{"formula": "LaGaH₄F₂", "sg": "#139", "xc": "EV93", "electron effective mass [m₀]": 1.13}
{"formula": "lutetium aluminum oxide Lu₃AlO₆", "sg": "#146", "case": "under 9 GPa", "xc": "DFT-r2SCAN", "electron effective mass [m₀]": 0.46}
{"formula": "Al₇N₂P₂As₃", "sg": "#8", "case": "in the unit cell of Ga₇N₂P₂As₃", "xc": "DFT-r2SCAN", "remark": "doubtful", "electron effective mass [m₀]": 0.42}
{"formula": "strontium aluminum niobium oxide Sr₂AlNbO₆", "sg": "#225", "case": "+3.6% [111] uniaxial strain", "xc": "DFT-HSE06", "electron effective mass [m₀]": 0.88}
{"formula": "CuCd2GaS4", "sg": "I-42m", "case": "-1.5% uniaxial strain along [001], other dimensions held", "xc": "DFT-HSE06", "electron effective mass [m₀]": 0.18}
{"formula": "O1-NiO₂", "sg": "#164", "case": "-3% [0001] uniaxial strain", "xc": "LAK", "electron effective mass [m₀]": 0.84}
{"formula": "Li₂SnGeSe₄", "sg": "#8", "case": "in the unit cell of Li₂SnGeS₄", "xc": "SCAN+rVV10", "electron effective mass [m₀]": 0.27}
{"formula": "cesium potassium palladium silicide CsKPdSi₂", "sg": "#187", "xc": "DFT-r2SCAN", "electron effective mass [m₀]": 0.34}
{"formula": "GeHfO₃", "sg": "#221", "case": "under 6 GPa", "xc": "TASK", "electron effective mass [m₀]": 0.32}
{"formula": "BeAg₂SiS₄", "sg": "#1", "xc": "DFT-PBEsol", "electron effective mass [m₀]": 0.30}
{"formula": "Cs₂Eu₂AsSb", "sg": "#99", "xc": "DFT-HSE06", "remark": "doubtful", "electron effective mass [m₀]": 1.18}
{"formula": "Sr3Hf2Se7", "sg": "I4/mmm", "xc": "DFT-r2SCAN", "electron effective mass [m₀]": 0.23}
{"formula": "Na2TlNbO4", "sg": "I-42m", "case": "-1% biaxial strain in the (110) plane", "xc": "DFT-HSE06", "electron effective mass [m₀]": 0.64}
{"formula": "ZnAl2O4 spinel", "sg": "Fd-3m", "case": "+1.2% biaxial strain in the (111) plane", "xc": "DFT-r2SCAN", "electron effective mass [m₀]": 0.36}
{"formula": "lithium tantalum oxide Li₃TaO₄", "sg": "#31", "xc": "DFT-r2SCAN", "electron effective mass [m₀]": 0.71}
{"formula": "ScGeBiTe₄", "case": "two-dimensional crystal, isotropic in-plane strain of +1.5%", "xc": "mTASK", "electron effective mass [m₀]": 0.46}
{"formula": "calcium aluminum arsenide CaAl₂As₂", "sg": "#166", "xc": "DFT-r2SCAN", "electron effective mass [m₀]": 0.34}
{"formula": "TlMgSbBr₆", "sg": "#162", "xc": "DFT-PBEsol", "remark": "doubtful: it relaxed to a cell whose proportions differ from the given one's by over 8%", "electron effective mass [m₀]": 0.72}
{"formula": "Cd₅HgS₅Se", "sg": "#8", "xc": "DFT-r2SCAN", "electron effective mass [m₀]": 0.12}
{"formula": "lead zirconium titanium oxide Pb₃ZrTi₂O₉", "sg": "#6", "case": "under uniaxial strain of +2.4% in the [001] direction, other dimensions fixed", "xc": "mBJ", "remark": "doubtful", "electron effective mass [m₀]": 1.91}
{"formula": "S", "sg": "#14", "case": "under 8 GPa", "xc": "vdW-DF", "electron effective mass [m₀]": 1.05}
{"formula": "Mg2Zn3S2Se3", "sg": "Imm2", "case": "+2% biaxial strain in the (010) plane, other dimensions held", "xc": "DFT-HSE06", "electron effective mass [m₀]": 0.18}
{"formula": "TlHBr2", "sg": "I4/mcm", "case": "+3% shear strain between [110] and [001]", "xc": "HSEsol", "electron effective mass [m₀]": 0.31}
{"formula": "AgCd2GaS4", "sg": "Pmn21", "case": "-4.5% biaxial strain in the (001) plane, other dimensions held", "xc": "DFT-r2SCAN", "electron effective mass [m₀]": 0.17}
{"formula": "BaCaSeTe", "sg": "#160", "xc": "DFT-PBEsol", "electron effective mass [m₀]": 0.37}
{"formula": "indium scandium oxide In₃ScO₆", "sg": "#148", "xc": "LAK", "electron effective mass [m₀]": 0.28}
{"formula": "corundum-type In₂O₃", "case": "under uniaxial strain of -4.5% in the [11̄00] direction, other dimensions fixed", "xc": "DFT-HSE06", "electron effective mass [m₀]": 0.22, "measured": "unstrained In2O3 (Ia-3): electron mass = 0.3 m_e (crystalline)"}
{"formula": "InAl₂As₂Sb", "sg": "#8", "case": "in the unit cell of InAl₂P₂Sb", "xc": "DFT-PBEsol", "remark": "doubtful", "electron effective mass [m₀]": 0.32}
{"formula": "BaHfN2O8", "sg": "P-3", "xc": "DFT-PBEsol", "remark": "doubtful", "electron effective mass [m₀]": 3.28}
{"formula": "Pb4SnSe2Te3", "sg": "Imm2", "case": "+4.5% biaxial strain in the (010) plane, other dimensions held", "xc": "WC", "electron effective mass [m₀]": 0.16}
{"formula": "indium aluminum telluride InAl₃Te₄", "sg": "#186", "xc": "PBEsol+D3(BJ)", "electron effective mass [m₀]": 0.30}
{"formula": "LuBiO3", "sg": "R3c", "xc": "DFT-PBEsol", "electron effective mass [m₀]": 0.89}